Calculated properties

DFT (PBEsol) run on tetragonal Ni₆FeMn (space group P4/mmm), neutral nickel vacancy (next to 4 Fe and 8 Ni), supercell of 32 atoms finished: density of states within about 0.4 eV of the Fermi level = 0.907 states/eV per atom, spin polarisation near the Fermi level = -12.89 %, net spin moment of the cell = 38.2 μB, largest spin moment on one atom = 3.210 μB
r2SCAN meta-GGA run on triclinic Al₇Ag₄ (space group P1) finished: density of states within about 0.4 eV of the Fermi level = 0.293 states/eV per atom
r2SCAN+D3(BJ)-ATM run on rhombohedral BiSc₂Se (space group R3̄m) finished: density of states within about 0.4 eV of the Fermi level = 0.482 states/eV per atom
vdW-DF3-opt2 run on monoclinic Ga₂CuBa₈ (space group C2/m) finished: density of states within about 0.4 eV of the Fermi level = 1.089 states/eV per atom
DFT-LDA run on monoclinic ordered Ta₀.₅Nb₂.₅S₄ (space group Pm) finished: density of states within about 0.4 eV of the Fermi level = 0.442 states/eV per atom
HSEsol run on monoclinic Al₅Co₂Ti₄ (space group P2/m) finished: density of states within about 0.4 eV of the Fermi level = 0.337 states/eV per atom
TM run on hexagonal Hf₂S (dihafnium sulfide) (space group P6₃/mmc) finished: density of states within about 0.4 eV of the Fermi level = 0.450 states/eV per atom
DFT-LDA run on orthorhombic NbZrCo₄Ge₄ (space group Cmmm) finished: density of states within about 0.4 eV of the Fermi level = 0.751 states/eV per atom
r2SCAN meta-GGA run on trigonal NbS (niobium monosulfide) (space group P3m1), zinc at the niobium position, 1 out of 18 finished: density of states within about 0.4 eV of the Fermi level = 0.580 states/eV per atom
DFT (PBEsol) run on trigonal BiOsBaO₆ (space group P312), neutral oxygen vacancy, supercell of 27 atoms finished: density of states within about 0.4 eV of the Fermi level = 0.362 states/eV per atom, spin polarisation near the Fermi level = 36.38 %, net spin moment of the cell = 4.928 μB, largest spin moment on one atom = 0.972 μB
OFR2 run on monoclinic Cr₂TiS₆ (space group C2/m) finished: density of states within about 0.4 eV of the Fermi level = 0.501 states/eV per atom, spin polarisation near the Fermi level = 62.03 %, largest spin moment on one atom = 2.515 μB
DFT-LDA run on rhombohedral AlTi₂C (space group R3̄m), neutral nitrogen interstitial, supercell of 28 atoms finished: density of states within about 0.4 eV of the Fermi level = 0.485 states/eV per atom
DFT (PBEsol) run on cubic InAg₂Zr (space group Fm3̄m), neutral zirconium vacancy, supercell of 32 atoms finished: density of states within about 0.4 eV of the Fermi level = 0.352 states/eV per atom
DFT (PBEsol) run on monoclinic Pt₇Ti (space group C2/m), magnesium at the titanium position, 1 out of 4 finished: density of states within about 0.4 eV of the Fermi level = 0.823 states/eV per atom
r2SCAN meta-GGA run on Pd2Al (space group Pnma), Ga substituting for Pd (site 2 of 2), 1 in 16 finished: density of states within about 0.4 eV of the Fermi level = 0.265 states/eV per atom
DFT (PBEsol) run on CoNiCu2 (space group P-6m2), Au substituting for Ni, 1 in 9 finished: density of states within about 0.4 eV of the Fermi level = 0.972 states/eV per atom, spin polarisation near the Fermi level = -47.91 %, net spin moment of the cell = 15.64 μB, largest spin moment on one atom = 1.597 μB